First-principles data

MgRu2Si (#225) by r²SCAN → ΔHf -0.36 eV/atom
AcFeIrO6 (#149) by r²SCAN+U → ΔHf -1.95 eV/atom
NaLiSr2H6 (Fm-3m) by r²SCAN → ΔHf -0.48 eV/atom
C6H13NO3 (#2) by r²SCAN+rVV10 → ΔHf -0.41 eV/atom
RbHB2P2O9 (P21/c) by r²SCAN → ΔHf -2.37 eV/atom
BiMn3O8 (#212) by r²SCAN+U → ΔHf -1.57 eV/atom
La4MgAl (#12) by r²SCAN → ΔHf -0.17 eV/atom
Bi2TeSeBr2 (#156) by r²SCAN+rVV10 → ΔHf -0.58 eV/atom
Na2LiNpO4 (#10) by r²SCAN+U → ΔHf -2.56 eV/atom
TlPbNpBr6 (#163) by r²SCAN+U → ΔHf -1.43 eV/atom
CdAl3(BO3)4 (#155) by r²SCAN → ΔHf -2.66 eV/atom
Sr2NiCuN (#123) by r²SCAN → ΔHf -0.34 eV/atom
FrNdSe2 (#166) by r²SCAN+rVV10 → ΔHf -1.99 eV/atom
thallium(I) borohydride (#216) by r²SCAN → ΔHf -0.08 eV/atom
La2Ni3Sb4 (P-4m2) by r²SCAN → ΔHf -0.77 eV/atom
Li3Pu2ZrS6 (#12) by r²SCAN → ΔHf -1.85 eV/atom
Y3Mg3PtCuAg (#174) by r²SCAN → ΔHf -0.52 eV/atom
TlCdSF (#166) by r²SCAN+rVV10 → ΔHf -1.24 eV/atom
LaYBiTe (#160) by r²SCAN+rVV10 → ΔHf -1.48 eV/atom
CoAu2Zn8 (Immm) by r²SCAN → ΔHf -0.12 eV/atom
K2Np2Se5 (#64) by r²SCAN+rVV10 → ΔHf -1.57 eV/atom
Ba4Pt2Au (#122) by r²SCAN → ΔHf -0.78 eV/atom
ScVRh2Sb2 (Pmn21) by r²SCAN → ΔHf -0.82 eV/atom
Y5Ni2Zn (I4/mcm) by r²SCAN → ΔHf -0.27 eV/atom
Sc11Pt4Au9 (#65) by r²SCAN → ΔHf -0.98 eV/atom
Pd3Cd (#139) by r²SCAN → ΔHf -0.30 eV/atom
Sr2CuGe3 (#69) by r²SCAN → ΔHf -0.62 eV/atom
TaNiRhPd (#47) by r²SCAN → ΔHf -0.46 eV/atom
ordered Mg1.5Zn3.5Al (#166) by r²SCAN → ΔHf -0.06 eV/atom
La2Zn4AlSi3 (#115) by r²SCAN → ΔHf -0.47 eV/atom
Ba4NpHf3O12 (Im-3m) by r²SCAN → ΔHf -3.57 eV/atom
BaLa2P (R-3m) by r²SCAN+rVV10 → ΔHf -0.81 eV/atom